Calculated properties

Formula & Symmetry & Case & Method & Computed minimum direct energy gap [eV] \\
\hline
BaMgTl2Cl6 & R-3 & on the lattice of SrMgTl2Cl6 & DSH & 6.376 \\